Crystal	Symmetry	Functional	Volume [Å³/atom]
Li2UZrSe4	R-3m	r2SCAN	21.9
V8BaO20	P2, #3	r2SCAN+U	15.7
ScCo4Pd	P63mc	r2SCAN	13.0
PbIrGd	P-62m, #189	r2SCAN	22.3